a-Si₃N₄ with 4.3 NH₂ sites and 4.3 NH sites per nm² of surface, F atom (bonded to Si of the surface; F-surface Si 1.65 Å) of reacted XeF2 (split into Xe (with no bond to the surface) and 2 × F (on Si)), adsorbate coverage of 0.86 per nm² by r²SCAN on r²SCAN+rVV10 geometries (remark: one small patch, and a learned potential made the glass; the surface is metastable, as it has a lower form; other products may be lower) => Bader charge of F (ground state) -0.87 e, Bader charge of F (with the core hole, counting its charge) -0.06 e, adsorbate's gain of Bader electrons with the core hole (which overstates the charge transfer) 0.18
CuAu-ordered GaAlAs2 (P-4m2), interstitial Cu, an ordered alloy by r2SCAN (remark: the spin is unsure; a lower state may be missing) => unpaired electrons (charge +1) 0.0, unpaired electrons (charge 0) 1, local moment on the Cu atom (charge 0, in its PAW sphere) 0.10 μB
amorphous InGaZnO4 of low density (5.53 g/cm³), O atom (bonded to 2 In, 1 Ga and 1 Zn; to 1 In, 1 Ga and 1 Zn without the defect; 2.62 Å from the defect) at interstitial H (charge -1; as a hydroxyl; nearest metals In at 2.5 Å, Ga at 2.5 Å, Ga at 2.6 Å, Zn at 2.6 Å and In at 3.1 Å) by r2SCAN (remark: such values missed their lab check; a learned potential made the glass; metals trap two of the electrons, and in HSE06 such forms are almost never as stable as charge +1; includes a lasting rearrangement of the glass; the sign means little, as η is near 1) => quadrupole coupling C_Q of ¹⁷O -2.60 MHz, field-gradient asymmetry η 0.99
antiparallel bilayer van der Waals heterostructure of SnSe₂ on ZrSe₂ switching from the AbC AcB to the AbC BaC state by sliding, bottom-up stacking notation, uppercase anions, strained into a commensurate 1×1 cell by r²SCAN+rVV10 (remark: not checked against measurements) => lattice constant 3.804 Å, biaxial strain of the ZrSe2 layer 0.32 %, biaxial strain of the SnSe2 layer -0.32 %, change in the electrostatic potential step (vacuum above minus below) -103.6 mV, switchable 2D polarization (half the magnitude of the change in the vertical dipole per area) 0.459 pC/m, interlayer binding energy (in AbC AcB stacking) 16.77 meV/Å²
α-cristobalite SiO₂(101) with 4.9 single Si-OH groups per nm², reaction O-Hf(OiPr)3* + H2O → O-Hf(OH)(OiPr)2* + iPrOH (co-reactant's ligand exchange; following O-H* + Hf(OiPr)4 → O-Hf(OiPr)3* + iPrOH; the grafted Hf is bonded to one O and one OH of the surface), in-plane supercell area 1.63 nm² by ωB97M-V//r²SCAN+rVV10 (remark: r2SCAN+rVV10 missed its lab check on barriers; the reference surface relaxed to a lower form) => activation barrier (from the adsorbed state) 0.51 eV, transition-state energy (relative to the separated reactants) -0.37 eV, reverse barrier (from the adsorbed products) 0.36 eV, overall barrier (largest rise from any state to a later one, desorption included) 1.07 eV
bare TiN(100) slab, MoO2Cl2 adsorbed on a full inhibitor layer of 1,3-dimethylimidazol-2-ylidene (bound by IMe → C5H7N2* + ½ H2; 3.4 per nm²), less one molecule per cell,, in-plane cell area 1.78 nm² by transition-state theory on optB88-vdW//r²SCAN+rVV10 (remark: not checked against measurements; its electronic state is in doubt; with estimated vibrations) => Arrhenius activation energy of molecular desorption (400 °C) 4.29 eV, log10 of the rate constant of molecular desorption in s⁻¹ (250 °C) -22.3, log10 of the rate constant of molecular desorption in s⁻¹ (400 °C) -13.0, log10 of the rate constant of molecular desorption in s⁻¹ (550 °C) -7.2
a free-standing (011) film of 12 cation layers cut from polar orthorhombic (Pca21) Hf0.5Zr0.5O2, polar axis c, Hf and Zr in alternate planes, with 3 H2O taken up on each face and 1 × (H⁺ taken off on the positive face and H⁺ added on the negative face) per 37 Å² cell by r²SCAN+rVV10 (remark: not checked against measurements) => surface energy (mean of both faces, relative to the crystal and free H2O at 0 K) -0.09 J/m2, energy relative to the bulk monoclinic (P21/c) phase and free H2O at 0 K 20.8 meV per cation, energy of the crystal that it was cut from relative to the bulk monoclinic (P21/c) phase 38.7 meV per cation
otherwise H-covered Si(110), reaction Ge2H5* → GeH* + GeH4(g) (elimination from an adsorbed fragment; the group's GeH3 leaves with one of its own H atoms) at two bonded surface atoms (Si-Ge2H5 and Si-H), 1.25 nm² cell by transition-state theory on RPBE//r²SCAN+rVV10 (remark: not checked against measurements; the products lie above the transition state) => log10 of the rate constant of crossing the barrier in s⁻¹ (400 °C) 2.6, log10 of the rate constant of crossing the barrier in s⁻¹ (600 °C) 5.0, log10 of the rate constant of crossing the barrier in s⁻¹ (800 °C) 6.6, log10 of the rate constant of crossing the barrier in s⁻¹ (1000 °C) 7.6
gas-phase dissociative ionization e⁻ + Nb(NtBu)H3 → Nb(NtBu)H2⁺ (rearranged) + H + 2 e⁻ by B2GP-PLYP-D3(BJ)//ωB97X-D3(BJ) (remark: not checked against measurements; a ground state's spin is unsure) => thermochemical threshold energy at 0 K 10.22 eV
SiH₃Cl on Si-terminated h-MoSi₂(101̄1) by rev-vdW-DF2 (remark: this method missed its lab check on binding energies) => harmonic free energy of adsorption at 10 Pa (200 °C) 0.73 eV, harmonic free energy of adsorption at 10 Pa (300 °C) 0.94 eV, harmonic free energy of adsorption at 10 Pa (400 °C) 1.14 eV
rock-salt-structured MgO with Mg-site Be substitution (4 in 16 f.u.), one quasi-random cell, (111) film clamped to the lattice of TiN, space group P1, pseudocubic axes a ≤ b ≤ c, single domain at 0 K and fixed strain by r²SCAN+rVV10 with PBEsol's Born charges and ε∞ (remark: not checked against measurements; for one orientation of the dopants; r2SCAN+rVV10 misses the rise in permittivity seen in real (Be,Mg)O films) => permittivity between fields of ±1 MV/cm (normal to the film) 9.51, polarization induced by 1 MV/cm (normal to the film) 0.75 μC/cm², energy density stored at 1 MV/cm (normal to the film) 0.38 J/cm³
gas-phase ion-pair formation e⁻ + MeCHO → HCO⁺ + CH3⁻ + e⁻, parent molecule: acetaldehyde by CCSD(T)//ωB97X-D3(BJ) (remark: not checked against measurements) => thermochemical threshold energy at 0 K 11.62 eV
an O vacancy in a stack of amorphous SiO2 between TaN(001) electrodes with 4.0 more O per nm², 3.9 Å from the electrode's outer plane at interface 2, in the amorphous SiO2, at a site bonded to 2 Si, 8.0×10¹³ per cm² by HSE06 (remark: one site in one model; unstable Bader basins) => number of Bader electrons that the electrode gains from the defect -0.04
one Ru adatom on free-standing monolayer 1H-MoS₂ with one Mo replaced by Nb by HSE06+rVV10 on r²SCAN+rVV10 geometries (remark: the same calculation in r2SCAN+rVV10 missed its lab check) => binding energy (at its deepest site, against the free atom, positive if bound) 3.84 eV, energy relative to the free atom (at the transition state for passing through) -0.54 eV, energy relative to an adatom on the pristine sheet (at its deepest site) -1.35 eV, energy relative to an adatom on the pristine sheet (at the transition state for passing through) 1.95 eV
isolated Tc⁰–Cd⁰ atom pair, lowest-energy state found, with respect to the isolated atoms by scalar-relativistic MP2 (remark: not checked against measurements) => interaction energy (1.5 Å apart) 29.30 eV, interaction energy (1.6 Å apart) 19.58 eV, interaction energy (1.8 Å apart) 9.064 eV, interaction energy (2 Å apart) 3.785 eV, interaction energy (2.2 Å apart) 1.369 eV, interaction energy (2.4 Å apart) 0.355 eV
amorphous In-Ga oxide (In:Ga = 3:1), O atom (neighbours In at 2.12 Å (which has 5 O), In at 2.13 Å (5 O), In at 2.21 Å (5 O), In at 2.44 Å (6 O); 1.59 Å from the defect) at an O vacancy (charge +2; the missing O was bonded to 3 In; nearest metals In at 2.3 Å, In at 2.4 Å, In at 2.5 Å, In at 2.8 Å and Ga at 3.7 Å) by r2SCAN (remark: not checked against measurements; a learned potential made the glass; without the cell's charged background, about 0.2 eV higher per unit of positive charge; with the core hole its sign may differ) => initial-state O 1s binding-energy shift (relative to its element's mean in the defect-free film) 0.65 eV, initial-state O 1s binding-energy shift (relative to the same atom without the defect) 1.06 eV
H2 adsorbed on Ru(0001) precovered with 2.0 tmm per nm², 1.02 nm² cell, tmm: trimethylenemethane by optB88-vdW//rev-vdW-DF2 (remark: the same calculation in rev-vdW-DF2 missed its lab check on clean surfaces; it may split as it lands) => change in adsorption energy from the clean surface (positive if weaker) 0.09 eV
Al7BN8 (Cm), Sn on B's site, an ordered alloy, in the growth that favours it most, with chemical potentials relative to the elements of 0 eV for Sn and -1.72 eV for B by r²SCAN with HSE06 band edges (remark: the host itself is unstable; the chemical potentials are unsure; not converged with the cell's size; not checked against measurements) => formation energy with Fermi level at valence band top (charge +1) -3.05 eV, formation energy with Fermi level at valence band top (charge 0) 1.04 eV, formation energy with Fermi level at valence band top (charge -1) 4.72 eV, formation energy with Fermi level in mid gap -0.50 eV
BSG oxide with a 4:15 B-to-Si atomic ratio (simulation cell Si₃₀B₈O₇₂), reaction B-O + HF → B-F + H-O of one molecule with one B-O bond, at one 1.37 Å bond of the attacked BO3 unit, selected for low transition-state energy, the leaving O bridging 1 B and 1 Si at an angle of 124° by rev-vdW-DF2 on r²SCAN+rVV10 geometries (remark: the same calculation in r2SCAN+rVV10 missed its lab check on reaction energies; the glass is a bond-switching model) => reaction energy (from the free gas and the empty glass, negative if favourable) -0.61 eV
intermediate in the aqueous cleavage of the Si-O bond of Si(CH3)(OH)2-OSi(OH)3 (a cluster model of a low-k organosilicate) by HF, 3 further explicit waters, etchant at 1 mol/L, associative path; at this point: adduct by B3LYP-D4/C-PCM => Si-O distance (bond to the leaving group) 1.794 Å, Si-F distance (new bond) 1.763 Å, angle between the new bond and the bond to the leaving group 173 degrees
Rh (No. 225), unsupported (111) film with a thickness of 1.32 nm, made, thickness 6 ML, temperature 300 K, current direction [101̄] by r2SCAN (remark: not checked against measurements; magnetic here, unlike the bulk, perhaps spuriously; functionals differ widely on its moments) => ballistic conductance per width (Fermi level shifted by -0.2 eV) 33.3 G₀/nm, ballistic conductance per width (Fermi level shifted by -0.1 eV) 32.3 G₀/nm, ballistic conductance per width (Fermi level shifted by +0.1 eV) 30.7 G₀/nm, ballistic conductance per width (Fermi level shifted by +0.2 eV) 31.3 G₀/nm
gas-phase reaction Al(CH3)2I → Al(CH2)I + CH4 by PBE0-D3(BJ) => magnitude of the transition state's imaginary frequency 1268 cm-1, C-H distance in the transition state (breaking bond) 1.67 Å, Al-C distance in the transition state (breaking bond) 2.18 Å, C-H distance in the transition state (forming bond) 1.335 Å
wurtzite-type Al₀.₆₇Sc₀.₃₃N with calcium substituted on 8.33% and hafnium on 8.33% of the cation sites, zero stress, one Al₂₄Sc₁₆Hf₄Ca₄N₄₈ special quasirandom structure (SQS) by PBEsol => longitudinal sound speed along c at open circuit 7.03 km/s
the aqueous cleavage of the In-O bond of In(OH)2(H2O)-OSn(OH)3 (a cluster model of an oxide of In, Ga, Zn or Sn, such as IGZO or ITO) by oxalic acid, 3 further explicit waters, etchant at 1 mol/L, a path on which the metal first binds the new group by LC-ωPBE-D3(BJ)/SMD//B3LYP-D4 (remark: this method missed its lab check; the change with temperature is unreliable; the metal has fewer neighbors than in many solids, so may react far more easily than its film; the metal may hold too few waters; ωB97M-V's barriers on metals are below measured ones; forms with a further bridge, which can be much lower, were left out) => log10 of the Eyring rate per bond in s⁻¹ (80 °C, 1 mol/L of etchant) 5.4
amorphous Al2O3 with 7.2 OH per nm², reaction O-H* + MoO2Cl2 → O-MoO2Cl* + HCl at a full inhibitor layer of CF3C2H4SH (bound by CF3C2H4SH + OH* → C3H4SF3* + H2O; 2.7 per nm²), 1.11 nm² cell, gas at 10 Pa by transition-state theory on ωB97M-V//r²SCAN+rVV10 (remark: not checked against measurements; an unconfirmed saddle; one patch of a glass that a learned potential made; the slab has a lower form; with estimated vibrations) => log10 of the rate constant of the reaction from the adsorbed state in s⁻¹ (400 °C) 3.2
Sn(NMe2)4 adsorbed on bare monoclinic ZrO2(-111), coverage 0.75 per nm², intact by HSE06-D3//r²SCAN+rVV10 (remark: not checked against measurements) => adsorption energy (negative if bound) -3.43 eV
anatase TiO₂, N-for-O substitution (NO) by r²SCAN with HSE06 band edges (remark: this method missed its lab check on levels) => zero phonon line (electron capture at charge 0) 1.97 eV, relaxation energy (electron capture at charge 0) 1.07 eV, mean phonon energy (electron capture at charge 0) 66 meV, lower bound on the Huang Rhys factor (electron capture at charge 0) 16.3, classical barrier to nonradiative capture (electron capture at charge 0) 0.19 eV, emission width at 300 K (electron capture at charge 0) 0.67 eV
amorphous-like RuO₂ layer on Ru(0001) with 3.8 surface OH per nm² (modelling Ru's native oxide), reaction [C4H12NSi]* + Ru(tmm)(CO)3 → [C4H12NSi]Ru(tmm)(CO)2* + CO (Ru(tmm)(CO)3 = tricarbonyl(trimethylenemethane)ruthenium) at a full inhibitor layer of bis(dimethylamino)dimethylsilane (bound by SiMe2(NMe2)2 + H* → SiC4H12N* + C2H7N; 1.9 per nm²), less one molecule per cell,, in-plane cell area 1.57 nm² by rev-vdW-DF2//r²SCAN+rVV10 (remark: not checked against measurements; its electronic state is in doubt; one patch of a glass that a learned potential made) => reaction energy (from the separated reactants to the adsorbed products) 0.89 eV
gaseous MoCl4⁺, doublet, cation of: molybdenum tetrachloride by ωB97X-D3(BJ) => zero-point energy 0.157 eV, lowest harmonic wavenumber 34 cm-1, highest harmonic wavenumber 528 cm-1
adsorbed SiBr₂(CH₃)₂ on Mo(110) by optB88-vdW//rev-vdW-DF2 (remark: the same calculation in rev-vdW-DF2 missed its lab check on binding energies) => harmonic free energy of adsorption at 10 Pa (200 °C) 0.25 eV, harmonic free energy of adsorption at 10 Pa (300 °C) 0.50 eV, harmonic free energy of adsorption at 10 Pa (400 °C) 0.75 eV
SiCl₄ over fluorinated c-Y₂O₃(111) (bixbyite, 3.1 F_br per nm²), associative (non-dissociative) adsorption at 0.52 nm⁻² by r²SCAN+rVV10 (remark: not checked against measurements; at best metastable, as a reacted form is lower in r2SCAN+rVV10) => adsorption energy (negative if bound) -1.72 eV
bare W(110) surface, tetrakis(dimethylamido)hafnium adsorbed on a full inhibitor layer of N,N-dimethylaniline (bound by PhNMe2 → C8H10N* + ½ H2; 2.0 per nm²), less one molecule per cell,, cell footprint 1.48 nm², gas pressure set to 10 Pa by transition-state theory on r²SCAN+rVV10 (remark: not checked against measurements; with estimated vibrations) => log10 of the equilibrium fractional coverage by the intact molecule, ignoring reactions (250 °C) -6.7